r2SCAN gives AlAs (space group F-43m) (stretched equally in all directions within (110), thickness unconstrained) a separation of the aluminum–arsenic neighbours most extended by the load when biaxially strained by 22% of 3.058 Å.